First-principles data

Within r2SCAN+rVV10, HfCl4 adsorbed on a full inhibitor layer of ethanethiol (bound by EtSH → C2H5S* + ½ H2; 6.3 per nm²) on clean Ru(0001) surface (lateral cell area: 1.57 nm²) (remark: not checked against measurements) is found to have an adsorption energy for molecular (undissociated) adsorption, negative if favorable of -0.41 eV.

MoO2Br2 adsorbed on methylated amorphous SiO2 as a model for SiOCH, with 2.8 Si–CH3 nm⁻² and 1.4 OH nm⁻² (lateral cell area: 1.45 nm²) was studied in optB88-vdW//r2SCAN+rVV10 (remark: not checked against measurements; one patch of a glass that a learned potential made; the slab may have a lower form), where its adsorption energy for molecular (undissociated) adsorption, negative if favorable equals -0.85 eV.

Within ωB97M-V//r2SCAN+rVV10, (cyclopentadienyl)tris(dimethylamido)hafnium adsorbed on amorphous Si3N4 surface with 4.3 NH2 nm⁻² and 4.3 NH nm⁻² (lateral cell area: 1.16 nm²) (remark: not checked against measurements; a lower, reacted state exists; one patch of a glass that a learned potential made; the slab has a lower form) is found to have an adsorption energy for molecular (undissociated) adsorption, negative if favorable of -1.21 eV.

Within optB88-vdW//r2SCAN+rVV10, Mo(CO)6 adsorbed on a full inhibitor layer of butylamine (bound by BuNH2 + OH* → C4H10N* + H2O; 3.6 per nm²), less one molecule per cell, on a-Al2O3 (7.2 OH/nm²) (lateral cell area: 1.11 nm²) (remark: not checked against measurements; one patch of a glass that a learned potential made; the slab has a lower form) is found to have an adsorption energy for molecular (undissociated) adsorption, negative if favorable of -0.86 eV.

Within HSE06-D3(BJ)//r2SCAN+rVV10, trimethylindium adsorbed on a-HfO2 (6.7 OH/nm²) (lateral cell area: 1.19 nm²) (remark: not checked against measurements; one patch of a glass that a learned potential made) is found to have an adsorption energy for molecular (undissociated) adsorption, negative if favorable of -1.37 eV.

Within r2SCAN+rVV10, diethylzinc adsorbed on bare TiN(100) (1.16 nm² cell) (remark: not checked against measurements) is found to have an adsorption energy for molecular (undissociated) adsorption, negative if favorable of -1.28 eV.

Within rev-vdW-DF2//r2SCAN+rVV10, 1,2-ethanedithiol adsorbed on clean Cu(111) surface (lateral cell area: 0.88 nm²) (remark: this method missed its lab check on desorption) is found to have an adsorption energy for molecular (undissociated) adsorption, negative if favorable of -0.94 eV.

Within HSE06-D3(BJ)//r2SCAN+rVV10, bis(ethylcyclopentadienyl)ruthenium adsorbed on a full inhibitor layer of ethanol (bound by EtOH + OH* → C2H5O* + H2O; 4.1 per nm²), less one molecule per cell, on amorphous TiO2 with 4.1 OH per nm² (1.46 nm² cell) (remark: not checked against measurements; one patch of a glass that a learned potential made) is found to have an adsorption energy for molecular (undissociated) adsorption, negative if favorable of -0.94 eV.

MoCl5 adsorbed on a full inhibitor layer of 3-hexyne (bound by hexyne → C6H9* + ½ H2; 3.3 per nm²) on clean Mo(110) surface (lateral cell area: 1.54 nm²) was studied in r2SCAN+rVV10 (remark: not checked against measurements; the adsorbed precursor is ionized, so this holds only at about one per cell), where its adsorption energy for molecular (undissociated) adsorption, negative if favorable equals -1.66 eV.

Tetrakis(ethylmethylamido)hafnium adsorbed on a full inhibitor layer of 3-hexyne (bound by hexyne → C6H9* + ½ H2; 3.4 per nm²), less one molecule per cell, on clean W(110) surface (lateral cell area: 1.48 nm²) was studied in rev-vdW-DF2//r2SCAN+rVV10 (remark: not checked against measurements), where its adsorption energy for molecular (undissociated) adsorption, negative if favorable equals -0.85 eV.

Within RPBE//r2SCAN+rVV10, isopropoxodimethylaluminium adsorbed on clean Co(0001) surface (lateral cell area: 0.84 nm²) (remark: not checked against measurements) is found to have an adsorption energy for molecular (undissociated) adsorption, negative if favorable of -0.03 eV.

Within r2SCAN+rVV10, acetylacetone (enol) adsorbed on disordered RuO2 layer on Ru(0001), with 3.8 OH per nm² (a model of ruthenium's native oxide) (lateral cell area: 1.57 nm²) (remark: not checked against measurements; one patch of a glass that a learned potential made) is found to have an adsorption energy for molecular (undissociated) adsorption, negative if favorable of -1.42 eV.